Simulation summary

clean beta-phase Mo$_{2}$N(001) substrate after HfCl$_{4}$ adsorption, coverage 0.69 per nm², intact / rev-vdW-DF2 (remark: the surface is metastable, as it has a lower form) / closest bonding distance of adsorbate Hf to surface Mo 2.93 Å
HfI$_{4}$ adsorbed on the clean Mo(110) surface, coverage 0.89 per nm², intact / rev-vdW-DF2 (remark: partly dissociated, with a bond stretched by over 18%) / closest bonding distance of adsorbate Hf to surface Mo 2.73 Å